rhombohedral PbTl6Cl8 [R-3] by r2SCAN + SOC → r2SCAN band gap with spin-orbit coupling 3.17 eV
orthorhombic Al16Pt9La2 [Immm] by DFT (r2SCAN) → average volume per atom 16.9 Å3/atom
orthorhombic Sn4RuNiCa2 [Amm2] by DFT (r2SCAN) → interband part of Im ε(ω) at a photon energy of 0.5 eV 60, interband part of Im ε(ω) at a photon energy of 0.75 eV 37, interband part of Im ε(ω) at a photon energy of 1 eV 23, interband part of Im ε(ω) at a photon energy of 1.25 eV 24, interband part of Im ε(ω) at a photon energy of 1.5 eV 19, interband part of Im ε(ω) at a photon energy of 2 eV 15
Zr2CoIrAs2 [Pm] by hybrid DFT (HSE06) → calculated minimum vertical gap between the valence and conduction bands 1.73 eV, calculated Eg^SOC 1.43 eV, calculated Eg^dir (with SOC) 1.63 eV
triclinic V3Li2O6 [P1] by r2SCAN+U → ΔEf -2.45 eV per atom
tetragonal ordered Sn0.8Ge0.2S [I4] by r2SCAN + SOC → r2SCAN band gap with spin-orbit coupling 0.49 eV
monoclinic CrMo3V6 [P21/m] by DFT (r2SCAN) → elastic stiffness C44 88.2 GPa, elastic stiffness C55 85.7 GPa, elastic stiffness C66 66.3 GPa, elastic stiffness C15 38.1 GPa, elastic stiffness C25 -20.8 GPa, elastic stiffness C35 2.0 GPa
Ca5Ge4 [C2/m] by DFT (r2SCAN) → mean Bader basin volume V_Bader of Ca 15.8 Å³, mean Bader basin volume V_Bader of Ge 38.1 Å³
Rb2ZrAs2S6 [P-3] by r2SCAN+rVV10 shifted to the HSE06 gap → static refractive index n(0) 2.46, high-frequency relative permittivity 6.03, index of refraction at 589 nm 2.79, long-wavelength birefringence 0.375, Δn(589 nm) 0.642, energy at which direct absorption first reaches 1 per micrometre 2.54 eV
orthorhombic SnGa2Y2 [Cmmm] by DFT (r2SCAN) → interband part of Im ε(ω) at a photon energy of 0.5 eV 41, interband part of Im ε(ω) at a photon energy of 0.75 eV 33, interband part of Im ε(ω) at a photon energy of 1 eV 33, interband part of Im ε(ω) at a photon energy of 1.25 eV 35, interband part of Im ε(ω) at a photon energy of 1.5 eV 30, interband part of Im ε(ω) at a photon energy of 2 eV 19
monoclinic Dy2Na2B2TeO10 [P21/c] by hybrid DFT (HSE06) (remark: 4f levels left out) → calculated minimum vertical gap between the valence and conduction bands 5.05 eV, calculated Eg^SOC 5.00 eV, calculated Eg^dir (with SOC) 5.05 eV
YAg3Sc2Se6 [C2/m] by DFT (r2SCAN) → ΔEf -1.29 eV per atom
tetragonal Ir4Y2GeSi3 [P-4m2] by DFT (r2SCAN) → elastic stiffness C11 272 GPa, elastic stiffness C12 148 GPa, elastic stiffness C13 146 GPa, elastic stiffness C33 286 GPa, elastic stiffness C44 71.2 GPa, elastic stiffness C66 74.9 GPa
monoclinic Sn2IrMg2 [C2/m] by DFT (r2SCAN) → L* 75, CIE a* 2, color parameter b* 0.00, C* (CIELAB color) 2
orthorhombic TiEu2O5 [Pnma] by DFT (r2SCAN) → principal component of the electric field gradient at the titanium site -4.52 ×10²¹ V/m², EFG asymmetry (Ti) 0.19, modulus of the titanium nuclear quadrupole coupling e²Qq/h 27.0 MHz, highest nuclear quadrupole resonance frequency of titanium 5.76 MHz
tetragonal RhSc2La [P4/mmm] by DFT (r2SCAN) → mean Bader basin volume V_Bader of La 34.8 Å³, mean Bader basin volume V_Bader of Sc 14.6 Å³, mean Bader basin volume V_Bader of Rh 29.7 Å³